Relaxed structures from a DFT study of these cases:
- an O vacancy with added H near the interface of amorphous Al2O3 on amorphous SiO2
- an O vacancy near the interface of amorphous Al2O3 on amorphous SiO2

They can include metastable forms and reference structures, such as a clean host or a free molecule. Learned potentials proposed many of the starting structures, and made any amorphous part.

A periodic cell (Al52HO147Si35, charge -3), relaxed in r2SCAN:
235
Lattice="11 0 0 0 11 0 0 0 24.3453" pbc="T T T"
Al 2.331 8.529 0.04
O 1.018 1.983 0.24
O 2.828 6.429 0.231
Si 7.091 7.436 0.248
O 4.131 8.856 0.328
Si 8.814 5.189 0.466
O 2.253 10.367 0.525
Al 0.748 0.289 0.704
Al 10.529 2.859 0.734
Al 5.834 4.68 0.77
O 9.441 1.586 1.12
H 5.205 3.021 1.101
O 6.061 6.561 1.15
O 7.573 4.406 1.236
O 8.067 8.353 1.237
Al 9.81 7.801 1.287
Al 3.73 10.224 1.529
O 4.965 0.456 1.635
O 2.814 3.45 1.614
O 9.532 6.059 1.677
O 1.816 8.138 1.702
Al 2.4 6.516 1.958
O 10.966 3.575 2.295
Al 8.454 1.369 2.499
O 5.416 4.702 2.534
O 0.578 10.989 2.478
Al 4.245 3.415 2.626
O 10.492 8.641 2.612
O 7.415 10.931 2.68
O 1.262 5.516 2.836
Al 7.355 9.164 2.824
Al 1.623 3.679 2.941
Al 5.518 6.707 2.933
Al 1.234 9.318 2.927
Al 10.404 5.184 2.993
O 5.803 8.438 2.952
O 7.066 2.409 3.066
Al 7.223 4.257 3.136
O 3.034 10.006 3.13
Al 5.868 0.97 3.165
O 3.706 6.586 3.166
O 4.526 2.096 3.73
O 8.898 4.379 3.719
Al 0.276 1.054 3.863
O 9.546 1.505 3.896
O 1.665 2.133 3.886
O 3.084 4.093 4.06
O 6.684 5.827 4.12
O 8.342 8.475 4.079
O 10.165 6.381 4.276
Al 10.201 8.132 4.353
O 0.996 8.645 4.554
O 5.525 10.883 4.604
Al 3.126 5.782 4.685
Al 3.841 10.31 4.663
Al 3.195 2.382 4.96
Al 9.118 5.331 5.327
O 0.201 0.101 5.369
Al 9.378 2.524 5.355
O 3.016 0.638 5.541
O 10.902 3.349 5.451
O 3.561 8.833 5.59
O 4.492 5.736 5.751
O 1.952 6.439 5.811
Al 7.909 8.385 5.826
Al 6.295 6.079 5.887
O 8.291 3.773 6.013
Al 1.864 8.281 6.093
O 9.804 8.646 6.08
O 7.886 10.199 6.091
Al 6.398 0.147 6.198
O 8.125 6.572 6.205
O 6.128 7.838 6.291
Al 9.657 10.54 6.338
Al 1.565 0.339 6.486
O 6.419 1.799 6.572
O 3.454 3.135 6.607
O 9.399 1.357 6.675
O 10.269 5.504 6.683
Al 4.67 8.617 6.919
Al 0.038 4.011 7.047
O 6.124 4.727 7.125
Al 7.076 3.245 7.159
Al 4.345 4.649 7.249
O 1.669 9.788 7.208
O 5.484 10.143 7.273
O 1.201 1.653 7.608
O 1.555 4.447 7.744
Al 1.866 6.29 7.713
Al 9.611 6.723 7.729
O 10.045 10.581 8.097
Al 10.437 1.398 8.233
Al 2.466 2.969 8.209
O 3.59 5.905 8.326
O 10.087 3.194 8.367
O 8.686 8.106 8.512
O 0.163 6.714 8.649
O 4.039 8.812 8.615
Al 2.256 9.026 8.728
O 8.535 5.654 8.817
O 7.3 3.255 8.98
O 4.243 3.617 8.969
Al 5.669 9.64 9.024
Al 8.89 9.744 9.106
O 7.285 10.443 9.209
Al 8.908 4.015 9.389
Al 7.684 7.035 9.494
O 6.203 7.962 9.757
O 2.212 10.686 9.801
O 5.047 0.062 9.94
O 1.94 2.711 9.903
Al 5.786 3.595 9.895
O 10.789 1.07 10.074
Al 3.718 5.355 10.084
O 1.828 5.411 10.325
Al 0.629 6.746 10.316
O 1.838 8.097 10.37
Al 6.721 0.59 10.54
O 5.624 5.254 10.454
Al 1.498 1.185 10.648
O 9.47 9.891 10.729
O 8.329 1.334 10.761
Al 3.644 10.63 10.835
O 9.699 4.181 10.937
Si 9.617 0.438 11.087
O 5.905 2.332 11.195
O 7.79 6.747 11.225
O 4.013 6.828 11.162
Al 1.597 3.893 11.308
Al 5.843 6.952 11.307
O 10.371 7.227 11.386
Si 2.898 7.908 11.636
O 3.382 4.026 11.738
O 2.946 0.852 11.904
O 3.655 9.271 11.883
O 6.528 10.601 11.959
O 0.913 2.314 12.115
Si 9.053 7.045 12.254
O 7.562 3.926 12.352
Si 9.139 4.259 12.448
O 10.128 0.6 12.622
Si 6.441 2.856 12.691
O 0.935 4.845 12.68
O 2.087 7.283 12.885
O 5.996 7.656 12.926
Si 10.779 1.954 13.236
O 9.22 5.703 13.153
Si 3.723 3.877 13.321
O 8.567 8.212 13.268
Si 6.265 0.08 13.437
O 9.746 3.151 13.432
Si 3.249 0.931 13.513
O 5.321 3.728 13.474
O 6.909 1.593 13.595
Si 1.698 5.874 13.62
O 4.7 0.333 13.803
O 3.116 2.489 13.941
Si 7.065 8.328 13.919
O 3.091 5.138 14.132
O 2.204 0.042 14.381
O 6.819 9.893 14.38
O 0.22 1.629 14.753
O 0.762 6.302 14.857
O 7.067 7.568 15.364
Si 1.143 0.546 15.494
O 0.284 10.342 16.121
Si 0.044 6.447 16.266
O 9.827 5.399 16.497
O 10.437 7.937 16.472
O 1.934 1.271 16.69
Si 6.875 7.721 16.945
Si 10.732 9.321 17.243
O 5.432 7.094 17.346
O 1.144 6.171 17.41
O 7.062 9.306 17.39
O 8.179 1.103 17.574
O 7.858 6.677 17.697
O 1.581 3.61 17.763
Si 8.889 5.45 17.823
O 8.22 3.947 17.929
O 3.146 8.026 17.861
O 9.446 9.902 18.009
Si 1.831 2.056 18.077
Si 7.961 10.513 18.078
Si 1.845 5.088 18.361
O 3.431 5.46 18.355
Si 4.208 6.901 18.351
O 0.77 9.051 18.438
Si 8.025 2.449 18.548
O 3.229 1.917 18.887
Si 2.282 8.886 18.91
O 0.699 1.347 19.029
O 2.962 10.334 18.962
O 6.507 2.235 19.109
O 9.793 5.918 19.089
O 7.285 10.744 19.548
Si 3.348 0.612 19.848
O 9.048 2.363 19.821
O 1.144 5.122 19.826
O 4.669 7.171 19.892
Si 6.351 0.961 20.127
O 4.852 0.434 20.296
O 2.341 8.128 20.336
Si 10.693 5.601 20.407
Si 0.712 1.141 20.666
O 2.253 0.764 21.048
Si 3.643 7.529 21.122
O 10.645 0.086 21.227
Si 9.681 2.96 21.213
O 9.733 4.551 21.173
O 0.25 2.542 21.308
O 0.001 6.707 21.505
O 6.745 1.496 21.553
O 3.333 6.225 21.992
O 4.309 8.685 22.024
O 9.885 8.858 22.109
O 8.887 2.448 22.506
Si 9.916 10.406 22.54
Si 0.022 7.834 22.663
O 8.404 10.931 22.779
Si 7.69 1.388 22.853
O 1.522 8.391 22.876
O 2.436 4.092 23.306
Si 5.054 9.244 23.34
O 5.202 10.802 23.32
Si 3.365 5.383 23.391
O 6.424 8.379 23.499
O 4.895 4.958 23.713
O 8.039 6.299 23.888
O 10.724 10.531 23.906
O 6.782 1.784 24.099
O 10.563 7.428 24.148
O 9.882 4.218 24.191
Al 5.058 1.299 24.291
Al 2.72 2.659 24.285

A periodic cell (Al52HO147Si35, charge +1), relaxed in r2SCAN:
235
Lattice="11 0 0 0 11 0 0 0 24.3453" pbc="T T T"
Al 2.629 2.705 0.019
Si 7.067 7.172 0.206
O 1.024 1.979 0.26
O 4.009 9.103 0.283
Si 8.915 5.071 0.376
O 3.224 6.129 0.405
Al 6.052 4.585 0.596
Al 6.498 0.313 0.689
O 2.112 10.569 0.678
Al 10.609 2.863 0.762
Al 0.463 0.379 0.871
Al 9.87 7.73 1.083
O 8.063 8.186 1.062
O 9.774 1.403 1.237
O 7.735 4.208 1.173
O 6.139 6.311 1.264
Al 3.679 10.471 1.498
O 9.561 6.008 1.577
O 1.847 8.1 1.558
O 5.114 0.474 1.824
O 2.776 3.335 1.754
Al 2.436 6.472 1.882
O 5.522 3.921 2.126
O 7.608 10.749 2.094
O 10.911 3.546 2.36
Al 8.617 1.203 2.514
O 10.505 8.507 2.484
Al 7.485 9.024 2.629
O 0.518 10.901 2.631
O 1.261 5.509 2.808
Al 1.244 9.258 2.8
Al 4.068 3.52 2.893
Al 10.358 5.176 2.936
Al 5.473 6.763 2.902
O 5.893 8.429 2.856
Al 1.533 3.646 3.038
Al 7.211 4.07 3.005
O 7.186 2.163 3.118
O 3.071 10.018 3.102
O 3.706 6.513 3.201
Al 5.748 1.133 3.39
O 8.811 4.395 3.668
O 4.455 2.172 3.942
O 6.327 5.532 3.934
Al 0.303 0.909 4.039
O 9.548 1.3 4.01
O 1.629 2.072 4.004
O 8.414 8.474 3.996
O 2.941 4.133 4.205
O 10.216 6.282 4.279
Al 10.207 8.018 4.251
O 0.99 8.566 4.431
Al 3.872 10.261 4.643
O 5.58 10.845 4.6
Al 3.032 5.844 4.772
Al 3.08 2.281 5.122
Al 9.147 5.196 5.31
Al 9.338 2.347 5.452
O 10.821 3.265 5.45
O 0.248 10.894 5.517
O 2.994 0.49 5.628
O 3.542 8.778 5.557
Al 7.88 8.232 5.715
O 4.382 5.727 5.828
Al 6.214 5.935 5.751
O 7.998 6.407 5.916
Al 1.834 8.336 5.931
O 8.32 3.666 6.023
O 1.954 6.586 6.093
O 6.091 7.739 6.093
O 9.832 8.362 6.119
O 7.959 10.043 6.061
Al 6.501 0.038 6.205
O 6.525 1.696 6.519
Al 9.681 10.397 6.452
Al 1.593 0.122 6.648
O 3.432 3.035 6.684
O 10.275 5.481 6.701
O 9.434 1.206 6.769
Al 4.71 8.514 6.858
Al 10.931 3.919 7.048
O 6.073 4.614 7.023
Al 7.078 3.179 7.148
O 5.562 10.005 7.207
Al 4.313 4.583 7.293
O 1.682 9.474 7.345
Al 9.79 6.904 7.611
O 1.251 1.463 7.71
O 1.492 4.246 7.702
Al 1.803 5.953 7.859
O 10.123 10.451 8.187
Al 2.473 2.834 8.291
O 3.509 5.885 8.337
Al 10.478 1.297 8.354
O 10.077 3.094 8.378
O 0.427 6.973 8.45
O 8.73 8.116 8.483
O 3.984 8.743 8.488
O 8.683 5.686 8.731
O 7.32 3.291 8.945
O 4.218 3.601 8.952
Al 2.424 9.374 9.02
Al 5.685 9.615 8.968
Al 8.905 9.703 9.219
O 7.299 10.41 9.262
Al 8.944 4.039 9.363
Al 7.719 6.998 9.402
O 6.202 7.93 9.606
O 5.029 0.119 9.69
Al 5.791 3.65 9.834
O 2.406 10.866 9.946
O 1.879 2.73 9.96
O 10.81 1.016 10.181
Al 3.676 5.351 10.155
O 1.723 5.459 10.16
Al 0.65 6.886 10.242
O 1.877 8.209 10.294
O 5.578 5.296 10.374
Al 6.643 0.653 10.489
Al 1.553 1.231 10.837
O 9.462 9.865 10.835
O 8.27 1.239 10.883
O 9.788 4.156 10.888
O 5.878 2.404 11.093
O 7.749 6.739 11.131
O 3.982 6.881 11.122
Al 4.014 10.842 11.104
Si 9.612 0.412 11.204
Al 5.838 6.979 11.225
O 10.277 7.257 11.162
Al 1.467 3.958 11.289
Si 2.908 7.993 11.621
O 3.29 4.162 11.669
O 3.668 9.334 11.859
O 5.795 10.922 11.919
O 3.051 0.979 12.063
Si 9.025 7.074 12.146
O 0.905 2.355 12.213
O 7.583 3.972 12.178
Si 9.162 4.284 12.385
Si 6.418 2.97 12.582
O 0.874 4.965 12.609
O 10.134 0.614 12.717
O 1.959 7.386 12.752
O 5.996 7.774 12.787
O 9.233 5.748 13.041
O 8.562 8.25 13.142
Si 10.745 1.99 13.336
O 5.3 3.892 13.301
Si 3.692 4.044 13.268
O 9.698 3.19 13.413
Si 6.08 0.253 13.485
O 6.846 1.699 13.487
Si 1.622 5.998 13.567
Si 3.218 1.118 13.703
Si 7.067 8.419 13.803
O 3.102 2.707 13.989
O 3.063 5.333 14.023
O 6.884 10.028 14.106
O 4.639 0.512 14.162
O 2.118 0.231 14.463
O 0.679 6.445 14.771
O 0.109 1.709 14.874
O 7.02 7.743 15.268
Si 1.046 0.625 15.62
Si 0.018 6.515 16.226
O 0.274 10.339 16.171
O 9.851 5.402 16.426
O 10.36 7.972 16.5
O 1.8 1.315 16.844
Si 6.905 7.843 16.873
O 1.21 6.272 17.279
O 5.45 7.31 17.323
Si 10.727 9.322 17.307
O 7.153 9.411 17.337
O 7.849 6.709 17.534
O 8.163 1.174 17.626
O 1.819 3.748 17.676
Si 8.87 5.484 17.724
O 8.194 3.994 17.927
O 3.278 8.373 18.017
O 9.502 9.989 18.105
Si 8.011 10.58 18.118
Si 1.918 2.222 18.153
Si 1.947 5.244 18.262
O 3.488 5.728 18.344
Si 4.283 7.152 18.391
O 0.762 8.955 18.481
Si 8.037 2.514 18.599
O 3.365 1.962 18.834
O 9.793 6 18.959
Si 2.237 8.995 19.078
O 0.813 1.758 19.277
O 6.586 2.281 19.319
O 2.594 10.519 19.386
O 7.352 10.761 19.607
O 1.185 5.206 19.701
O 9.132 2.455 19.819
O 4.793 7.308 19.946
Si 3.381 0.794 19.956
O 4.878 0.363 20.223
Si 6.377 0.925 20.205
Si 10.739 5.72 20.234
O 2.393 8.09 20.419
Si 0.887 1.405 20.879
O 9.839 4.711 21.104
O 2.486 1.323 21.231
Si 9.611 3.148 21.211
Si 3.751 7.604 21.163
O 0.049 6.892 21.263
O 0.206 0.038 21.412
O 0.046 2.537 21.664
O 6.599 1.255 21.756
O 4.311 8.889 22.039
O 3.557 6.325 22.129
O 9.894 8.968 22.083
O 8.483 2.935 22.354
Si 0.007 7.859 22.523
Si 10.178 10.478 22.543
O 8.844 0.362 22.636
Si 7.776 1.554 22.789
O 1.487 8.418 22.892
O 2.566 4.057 23.296
Si 3.584 5.292 23.39
Si 5.128 9.071 23.399
O 6.108 7.788 23.472
O 5.09 4.668 23.573
O 6.05 10.31 23.742
O 7.973 6.042 23.818
O 10.482 7.245 23.925
O 10.023 4.136 24.131
O 10.73 10.327 24.064
H 3.793 1.628 24.226
O 7.199 1.695 24.303
Al 2.198 8.908 24.338

A periodic cell (Al52HO147Si35, charge +2, net moment 1 μB), relaxed in r2SCAN:
235
Lattice="11 0 0 0 11 0 0 0 24.3453" pbc="T T T"
Al 2.622 2.713 0.02
Si 7.072 7.178 0.201
O 1.021 1.992 0.251
O 4.009 9.095 0.28
Si 8.918 5.076 0.374
O 3.205 6.117 0.396
Al 6.06 4.589 0.595
Al 6.497 0.319 0.692
O 2.138 10.598 0.674
Al 10.603 2.868 0.763
Al 0.474 0.391 0.873
Al 9.872 7.734 1.083
O 8.068 8.192 1.056
O 9.777 1.402 1.234
O 7.741 4.212 1.171
O 6.142 6.316 1.257
O 1.844 8.118 1.545
Al 3.692 10.448 1.513
O 9.566 6.012 1.573
O 2.782 3.334 1.746
O 5.107 0.483 1.82
Al 2.432 6.489 1.876
O 5.526 3.926 2.122
O 7.606 10.754 2.093
O 10.914 3.552 2.358
Al 8.62 1.205 2.514
O 10.503 8.515 2.482
Al 7.488 9.029 2.625
O 0.526 10.911 2.629
O 1.266 5.516 2.803
O 5.893 8.439 2.841
Al 1.239 9.265 2.8
Al 4.074 3.517 2.888
Al 10.359 5.182 2.936
Al 5.48 6.771 2.897
Al 1.538 3.653 3.032
Al 7.213 4.072 3.005
O 7.187 2.167 3.116
O 3.071 10.012 3.109
O 3.71 6.527 3.187
Al 5.751 1.135 3.391
O 8.812 4.399 3.669
O 4.458 2.175 3.943
O 6.325 5.539 3.936
Al 0.306 0.919 4.042
O 9.547 1.3 4.011
O 1.635 2.081 3.999
O 8.411 8.474 3.994
O 2.951 4.141 4.194
Al 10.204 8.023 4.249
O 10.216 6.286 4.278
O 0.983 8.576 4.426
Al 3.873 10.271 4.647
O 5.582 10.847 4.6
Al 3.042 5.853 4.751
Al 3.081 2.287 5.122
Al 9.146 5.199 5.309
Al 9.333 2.34 5.456
O 10.825 3.243 5.461
O 0.249 10.899 5.521
O 2.994 0.498 5.633
O 3.543 8.784 5.556
Al 7.879 8.236 5.713
O 4.373 5.744 5.837
Al 6.213 5.941 5.753
O 8.002 6.41 5.929
Al 1.835 8.351 5.917
O 8.325 3.669 6.03
O 1.945 6.595 6.053
O 6.092 7.744 6.086
O 9.832 8.362 6.121
O 7.959 10.043 6.064
Al 6.502 0.041 6.205
O 6.523 1.701 6.516
Al 9.681 10.396 6.456
Al 1.593 0.126 6.652
O 3.419 3.049 6.686
O 10.286 5.477 6.696
O 9.427 1.201 6.776
Al 4.713 8.519 6.852
O 6.064 4.617 7.024
Al 7.073 3.184 7.148
Al 10.916 3.905 7.054
O 5.564 10.009 7.21
Al 4.303 4.59 7.296
O 1.682 9.472 7.344
Al 9.78 6.899 7.599
O 1.248 1.463 7.719
O 1.472 4.249 7.722
Al 1.779 5.962 7.775
O 10.124 10.448 8.194
Al 2.462 2.835 8.292
O 3.46 5.884 8.342
Al 10.473 1.291 8.358
O 10.07 3.086 8.39
O 0.431 6.96 8.442
O 8.736 8.111 8.491
O 3.986 8.736 8.486
O 8.684 5.681 8.728
O 7.311 3.29 8.947
O 4.206 3.618 8.963
Al 2.424 9.362 9.017
Al 5.684 9.611 8.97
Al 8.907 9.699 9.224
O 7.298 10.401 9.274
Al 8.936 4.035 9.366
Al 7.718 6.993 9.399
O 6.199 7.922 9.606
O 5.028 0.119 9.689
Al 5.787 3.645 9.839
O 2.405 10.852 9.948
O 1.885 2.715 9.966
O 10.811 1.011 10.192
Al 3.67 5.339 10.158
O 1.708 5.443 10.23
Al 0.644 6.88 10.227
O 1.875 8.195 10.3
O 5.573 5.291 10.379
Al 6.641 0.648 10.492
Al 1.553 1.213 10.837
O 9.458 9.864 10.846
O 8.267 1.237 10.886
O 9.773 4.153 10.896
O 5.874 2.403 11.102
O 7.753 6.734 11.129
O 3.975 6.866 11.129
Al 4.013 10.84 11.102
Si 9.61 0.413 11.212
Al 5.836 6.972 11.222
O 10.287 7.257 11.17
Al 1.477 3.923 11.295
Si 2.913 7.99 11.62
O 3.287 4.144 11.69
O 3.679 9.327 11.853
O 5.791 10.919 11.922
O 3.04 0.967 12.066
Si 9.024 7.075 12.144
O 0.903 2.369 12.225
O 7.571 3.97 12.201
Si 9.146 4.286 12.391
Si 6.412 2.959 12.594
O 0.881 5.012 12.587
O 10.129 0.624 12.725
O 1.983 7.403 12.785
O 5.995 7.763 12.787
O 9.237 5.751 13.042
O 8.56 8.25 13.141
Si 10.741 1.995 13.348
O 5.297 3.877 13.325
Si 3.692 4.021 13.285
O 9.716 3.214 13.427
Si 6.075 0.244 13.489
O 6.843 1.688 13.495
Si 1.648 6.024 13.591
Si 3.211 1.1 13.707
Si 7.064 8.415 13.8
O 3.092 2.689 14.002
O 3.055 5.31 14.043
O 6.877 10.019 14.111
O 4.632 0.498 14.165
O 2.105 0.213 14.459
O 0.664 6.423 14.773
O 0.112 1.714 14.883
O 7.021 7.734 15.266
Si 1.044 0.62 15.621
Si 0.012 6.507 16.236
O 0.259 10.341 16.172
O 9.848 5.395 16.437
O 10.358 7.967 16.499
O 1.811 1.301 16.841
Si 6.905 7.845 16.866
O 1.213 6.268 17.277
O 5.452 7.308 17.324
Si 10.723 9.321 17.305
O 7.153 9.408 17.334
O 7.844 6.705 17.534
O 8.167 1.168 17.629
O 1.82 3.742 17.664
Si 8.864 5.475 17.731
O 8.187 3.991 17.933
O 3.272 8.353 18.007
Si 1.924 2.217 18.144
O 9.495 9.972 18.11
Si 8.009 10.577 18.122
Si 1.949 5.234 18.258
O 3.491 5.718 18.343
Si 4.283 7.14 18.394
O 0.764 8.954 18.474
Si 8.034 2.507 18.601
O 3.369 1.966 18.833
O 9.781 6 18.966
Si 2.241 8.997 19.069
O 0.815 1.757 19.266
O 6.586 2.274 19.321
O 2.608 10.52 19.362
O 7.35 10.753 19.608
O 1.182 5.2 19.694
O 9.134 2.454 19.818
O 4.795 7.312 19.943
Si 3.386 0.794 19.95
O 4.879 0.36 20.23
Si 6.378 0.918 20.209
Si 10.742 5.72 20.234
O 2.397 8.096 20.412
Si 0.888 1.406 20.866
O 9.838 4.709 21.099
O 2.483 1.311 21.223
Si 9.614 3.145 21.21
Si 3.757 7.616 21.162
O 0.058 6.887 21.264
O 0.188 0.048 21.396
O 0.055 2.545 21.655
O 6.609 1.255 21.756
O 4.315 8.898 22.034
O 3.562 6.332 22.121
O 9.906 8.969 22.079
O 8.493 2.927 22.356
Si 0.018 7.861 22.521
Si 10.184 10.48 22.544
O 8.845 0.353 22.657
Si 7.779 1.549 22.797
O 1.501 8.42 22.88
O 2.583 4.057 23.274
Si 3.599 5.305 23.382
Si 5.13 9.076 23.398
O 6.114 7.796 23.465
O 5.096 4.678 23.568
O 6.043 10.32 23.743
O 7.979 6.047 23.814
O 10.494 7.254 23.925
O 10.026 4.14 24.125
O 10.765 10.33 24.053
H 3.81 1.664 24.168
O 7.197 1.702 24.306
Al 2.192 8.938 24.328

A periodic cell (Al52HO147Si35, charge +2, net moment 1 μB), relaxed in r2SCAN:
235
Lattice="11 0 0 0 11 0 0 0 24.3453" pbc="T T T"
Al 2.582 2.764 0.075
Si 7.174 7.396 0.165
O 4.1 8.598 0.229
O 1.053 1.939 0.31
Si 8.989 5.192 0.389
O 3.064 5.952 0.372
Al 6.09 4.768 0.561
O 2.55 10.45 0.671
Al 0.959 0.254 0.844
Al 10.541 2.82 0.779
O 7.743 4.373 1.139
O 6.132 6.531 1.134
O 9.438 1.585 1.153
Al 9.894 7.809 1.191
O 8.105 8.352 1.155
O 9.607 6.077 1.644
O 1.874 8.087 1.577
Al 4.115 9.671 1.727
O 4.878 0.482 1.759
O 2.859 3.229 1.767
Al 2.414 6.429 1.88
H 4.045 0.933 2.002
O 5.514 4.117 2.085
O 10.986 3.533 2.345
Al 8.518 1.331 2.547
O 5.633 8.682 2.537
O 10.528 8.6 2.582
O 0.727 10.919 2.578
Al 7.381 9.191 2.682
O 7.38 10.944 2.655
Al 5.446 6.867 2.802
Al 4.168 3.505 2.909
O 1.318 5.476 2.888
Al 1.303 9.214 2.892
Al 7.238 4.196 2.974
Al 10.395 5.16 2.971
Al 1.581 3.612 3.087
O 7.155 2.362 3.171
O 3.714 6.565 3.158
O 3.148 9.813 3.198
Al 5.981 1.013 3.404
O 8.839 4.433 3.658
O 4.53 2.064 3.839
O 6.378 5.731 3.846
O 9.617 1.361 3.945
Al 0.344 0.904 3.991
O 1.688 2.055 4.026
O 8.247 8.397 3.963
O 3.04 4.113 4.171
O 10.248 6.3 4.294
Al 10.189 8.031 4.289
O 1.021 8.519 4.492
O 5.557 10.79 4.648
Al 3.033 5.843 4.759
Al 3.883 10.204 4.751
Al 3.18 2.218 5.104
Al 9.177 5.216 5.325
Al 9.394 2.392 5.394
O 10.852 3.363 5.385
O 0.268 10.89 5.464
O 3.007 0.461 5.645
O 3.549 8.723 5.649
Al 6.235 5.972 5.721
Al 7.879 8.249 5.736
O 4.416 5.715 5.768
O 8.017 6.419 5.93
O 8.351 3.675 6
Al 1.84 8.279 6.002
O 1.974 6.532 6.127
O 6.094 7.754 6.103
O 9.802 8.448 6.052
O 7.947 10.069 6.055
Al 6.486 0.031 6.246
Al 9.677 10.424 6.41
O 6.521 1.7 6.495
Al 1.581 0.103 6.641
O 3.49 3.012 6.648
O 9.487 1.242 6.703
O 10.29 5.492 6.725
Al 4.721 8.474 6.941
Al 10.978 3.933 7.023
O 6.104 4.621 6.971
Al 7.101 3.182 7.114
O 5.556 9.991 7.244
Al 4.347 4.581 7.256
O 1.669 9.468 7.372
O 1.269 1.464 7.682
O 1.546 4.226 7.673
Al 9.786 6.843 7.702
Al 1.839 5.923 7.949
O 10.109 10.482 8.151
Al 10.499 1.314 8.328
Al 2.519 2.815 8.267
O 10.105 3.111 8.348
O 3.581 5.901 8.309
O 0.438 6.975 8.471
O 8.735 8.118 8.47
O 3.981 8.752 8.55
O 8.687 5.691 8.754
O 7.338 3.293 8.914
O 4.251 3.603 8.921
Al 5.686 9.635 9.006
Al 2.416 9.382 9.051
Al 8.916 9.718 9.201
Al 8.959 4.027 9.349
O 7.307 10.419 9.27
Al 7.714 7.012 9.411
O 6.202 7.941 9.608
O 5.042 0.154 9.698
Al 5.817 3.653 9.816
O 1.914 2.732 9.933
O 2.414 10.88 9.953
Al 3.727 5.363 10.137
O 1.767 5.471 10.064
O 10.83 1.039 10.155
Al 0.666 6.888 10.27
O 1.881 8.212 10.329
O 5.608 5.304 10.358
Al 6.662 0.675 10.496
Al 1.568 1.247 10.83
O 9.493 9.885 10.81
O 8.293 1.26 10.87
O 9.796 4.164 10.871
O 5.901 2.42 11.087
O 7.753 6.758 11.137
O 3.993 6.877 11.136
Al 4.029 10.863 11.11
Si 9.638 0.432 11.183
Al 1.499 3.97 11.246
Al 5.848 6.99 11.237
O 10.276 7.277 11.15
O 3.306 4.176 11.647
Si 2.932 8.005 11.644
O 3.707 9.342 11.845
O 5.815 10.938 11.923
O 3.054 0.983 12.071
Si 9.032 7.093 12.147
O 0.926 2.399 12.189
O 7.596 3.989 12.176
Si 9.175 4.302 12.371
O 0.893 5.056 12.497
Si 6.432 2.986 12.58
O 10.174 0.64 12.691
O 1.995 7.432 12.804
O 6.003 7.793 12.791
O 9.249 5.764 13.031
O 8.572 8.27 13.141
Si 10.772 2.019 13.315
O 5.306 3.908 13.289
Si 3.698 4.047 13.253
O 9.728 3.219 13.401
Si 6.097 0.267 13.49
O 6.859 1.717 13.488
Si 1.622 6.014 13.55
Si 3.23 1.122 13.71
Si 7.077 8.434 13.805
O 3.112 2.713 13.981
O 3.045 5.322 14.008
O 6.896 10.041 14.118
O 4.654 0.523 14.166
O 2.136 0.232 14.479
O 0.647 6.379 14.759
O 0.144 1.74 14.851
O 7.034 7.734 15.259
Si 1.032 0.622 15.605
O 0.207 10.347 16.108
Si 10.966 6.486 16.204
O 9.781 5.399 16.437
O 10.339 7.96 16.454
O 1.758 1.264 16.875
Si 6.858 7.822 16.856
O 5.395 7.248 17.247
Si 10.681 9.324 17.247
O 1.128 6.228 17.287
O 7.074 9.396 17.326
O 7.796 6.709 17.563
O 8.136 1.169 17.658
Si 8.823 5.488 17.75
O 1.672 3.686 17.766
O 3.219 8.293 17.95
O 8.169 3.989 17.979
O 9.442 9.957 18.052
Si 7.955 10.557 18.095
Si 1.839 2.154 18.195
Si 1.852 5.203 18.279
O 3.412 5.64 18.271
Si 4.218 7.058 18.297
O 0.732 9.004 18.424
Si 8.011 2.505 18.635
O 3.283 1.918 18.897
O 9.739 6.015 18.989
Si 2.204 8.936 19.019
O 0.745 1.631 19.308
O 6.554 2.264 19.349
O 2.655 10.416 19.414
O 7.281 10.714 19.582
O 1.127 5.253 19.746
O 9.084 2.441 19.886
O 4.718 7.173 19.863
Si 3.336 0.736 20.001
Si 6.364 0.898 20.214
Si 10.669 5.745 20.275
O 2.305 7.978 20.337
O 4.844 0.414 20.356
Si 0.815 1.368 20.918
O 9.772 4.718 21.14
Si 3.662 7.466 21.056
O 2.407 1.204 21.285
Si 9.599 3.149 21.256
O 10.929 6.916 21.334
O 0.023 0.088 21.503
O 0.073 2.593 21.665
O 6.713 1.182 21.752
O 4.27 8.705 21.938
O 3.446 6.222 22.066
O 9.84 8.993 22.296
O 8.55 2.877 22.471
Si 10.99 7.876 22.6
Si 10.139 10.508 22.733
Si 7.753 1.549 22.906
O 1.503 8.417 22.87
O 8.773 0.309 23.028
O 2.691 3.891 23.177
Si 3.572 5.237 23.336
Si 5.043 9.054 23.268
O 6.432 8.24 23.402
O 5.122 4.761 23.535
O 5.261 10.595 23.527
O 8.079 6.228 23.837
O 10.57 7.296 24.058
O 6.794 1.856 24.21
O 10.091 4.213 24.192
O 10.93 10.376 24.155
Al 5.257 1.104 24.26
Al 2.28 8.809 24.314
